Q: What does HSE06 on r2SCAN+rVV10 geometries give for polar orthorhombic (Pca21) ZrO2 with Mg on 9.38% of the cation sites and compensating vacancies on 4.69% of the O sites (stress-free, one quasi-random Zr29Mg3O61 cell, uniform polarization reversal through the tetragonal structure) (remark: not checked against measurements; a more distorted form of the stress-free polar phase is lower; probably an upper bound)?
A: The switching barrier is 17.0 meV per formula unit.

Q: What does GGA-PBEsol give for wurtzite GaN with Sc on 25% of the cation sites, with the dopants confined to every second basal plane (stress-free, Ga36Sc12N48 cell, lowest unconstrained path found for polarization reversal in 48 formula units) (remark: not checked against measurements)?
A: The switching barrier is 87.4 meV per formula unit.

Task: estimate the HSE06 on r2SCAN+rVV10 geometries result for wurtzite GaN with Sc on 8.33% of the cation sites ((0001) film at -1% biaxial strain, one quasi-random Ga44Sc4N48 cell, lowest unconstrained path found for polarization reversal in 48 formula units) (remark: not checked against measurements).
Answer: switching barrier 105.5 meV per formula unit

Task: estimate the r2SCAN+rVV10 result for HfO2 (polar orthorhombic Pca2₁) doped with Ba on 3.12% of the cation sublattice and charge-balanced by vacancies on 1.56% of O sites ((001) film at +2% biaxial strain, one quasi-random Hf31BaO63 cell, uniform polarization reversal through the tetragonal structure) (remark: not checked against measurements; the tetragonal structure is no minimum here, so the path may pass by others).
Answer: switching barrier 66.8 meV per formula unit, energy of the reversed state relative to the start, with the dopants left in place 42.4 meV per formula unit and spontaneous polarization (half the charge switched along c) 41.3 μC/cm²

Q: What does HSE06 on r2SCAN+rVV10 geometries give for wurtzite AlN doped with 16.7% Gd on the cation sites ((0001) film at -2% biaxial strain, one quasi-random Al40Gd8N48 cell, uniform polarization reversal through the layered hexagonal structure) (remark: not checked against measurements)?
A: The switching barrier is 545.0 meV per formula unit.

Q: What does LDA give for wurtzite GaN with Sc on 41.7% of the cation sites, with the dopants filling adjacent basal planes in turn (stress-free, Ga28Sc20N48 cell, uniform polarization reversal through the layered hexagonal structure) (remark: not checked against measurements)?
A: The switching barrier is 135.7 meV per formula unit and the energy of the reversed state relative to the start, with the dopants left in place is -1.7 meV per formula unit.

Task: estimate the r2SCAN+rVV10 result for polar orthorhombic (Pca2_1) ZrO2, La on 6.25% of cation sites, compensating O vacancies on 1.56% of O sites, uncompensated O vacancies on 1.56% of O sites (stress-free, one quasi-random Zr30La2O62 cell, uniform polarization reversal with oxygen crossing the cation planes, through Pbcm) (remark: not checked against measurements; an electronic state is unsure; a structure wasn't relaxed in its final electronic state; sensitive to the k-mesh or electronic state).
Answer: switching barrier 104.8 meV per formula unit and energy of the reversed state relative to the start, with the dopants left in place -0.1 meV per formula unit

Q: What does r2SCAN+rVV10 give for Hf0.5Zr0.5O2 (polar orthorhombic Pca2₁) doped with Sc on 6.25% of the cation sublattice and charge-balanced by vacancies on 1.56% of O sites ((111) film at 0% biaxial strain, one quasi-random Hf15Zr15Sc2O63 cell, lowest unconstrained path found for polarization reversal in 32 formula units) (remark: not checked against measurements; its saddle is one of uniform reversal)?
A: The switching barrier is 45.0 meV per formula unit.

Q: What does GGA-PBEsol give for hexagonal wurtzite Ga0.75Sc0.25N with compensating cation and N vacancies at sublattice site fractions of 4.17% and 4.17% respectively (stress-free, one quasi-random Ga34Sc12N46 cell, lowest unconstrained path found for polarization reversal in 48 formula units) (remark: not checked against measurements)?
A: The switching barrier is 89.6 meV per formula unit.

Q: What does GGA-PBEsol give for wurtzite AlN doped with 8.33% Yb on the cation sites (stress-free, one quasi-random Al44Yb4N48 cell, uniform polarization reversal through the layered hexagonal structure) (remark: not checked against measurements)?
A: The switching barrier is 172.9 meV per formula unit, the energy of the reversed state relative to the start, with the dopants left in place is 0.3 meV per formula unit and the spontaneous polarization (half the charge switched along c) is 126.6 μC/cm².

Q: What does GGA-PBEsol give for wurtzite GaN doped with 16.7% Sc on the cation sites ((0001) film at +3% biaxial strain, one quasi-random Ga40Sc8N48 cell, uniform polarization reversal through the layered hexagonal structure) (remark: not checked against measurements)?
A: The switching barrier is 281.4 meV per formula unit and the energy of the reversed state relative to the start, with the dopants left in place is 0.0 meV per formula unit.

Q: What does r²SCAN give for polar orthorhombic (Pca21) Hf0.5Zr0.5O2 with Ti on 6.25% of the cation sites ((001) film at +2% biaxial strain, one quasi-random Hf15Zr15Ti2O64 cell, uniform polarization reversal with oxygen crossing the cation planes, through Pbcm) (remark: not checked against measurements)?
A: The switching barrier is 176.7 meV per formula unit, the energy of the reversed state relative to the start, with the dopants left in place is 0.5 meV per formula unit and the spontaneous polarization (half the charge switched along c) is 77.9 μC/cm².

Task: estimate the r2SCAN+rVV10 result for wurtzite Al0.75Sc0.25N doped with 8.33% Ga on the cation sites (stress-free, one quasi-random Al32Sc12Ga4N48 cell, lowest unconstrained path found for polarization reversal in 48 formula units) (remark: not checked against measurements).
Answer: switching barrier 75.2 meV per formula unit

Q: What does r2SCAN+rVV10 give for 6.25 cat% La-doped polar orthorhombic HfO2 (Pca21) with charge-compensating vacancies on 1.56% of the oxygen sites and dopants sequentially filling neighboring cation layers perpendicular to the c axis (stress-free, Hf30La2O63 cell, uniform polarization reversal with the polar and spacer layers swapping roles) (remark: not checked against measurements)?
A: The switching barrier is 84.3 meV per formula unit, the energy of the reversed state relative to the start, with the dopants left in place is 14.3 meV per formula unit and the spontaneous polarization (half the charge switched along c) is 49.4 μC/cm².

Q: What does r2SCAN+rVV10 give for cerium-doped ZrO2 in the polar Pca2_1 phase, Ce on 18.8% of cation sites (stress-free, one quasi-random Zr26Ce6O64 cell, uniform polarization reversal with oxygen crossing the cation planes, through Pbcm) (remark: not checked against measurements)?
A: The switching barrier is 120.7 meV per formula unit, the energy of the reversed state relative to the start, with the dopants left in place is 1.2 meV per formula unit and the spontaneous polarization (half the charge switched along c) is 74.6 μC/cm².

Task: estimate the LDA result for polar orthorhombic (Pca21) Hf0.5Zr0.5O2 with Sn on 6.25% of the cation sites and uncompensated vacancies on 1.56% of the O sites (stress-free, one quasi-random Hf15Zr15Sn2O63 cell, uniform polarization reversal through the tetragonal structure) (remark: not checked against measurements).
Answer: switching barrier 51.1 meV per formula unit, energy of the reversed state relative to the start, with the dopants left in place 29.7 meV per formula unit and spontaneous polarization (half the charge switched along c) 51.5 μC/cm²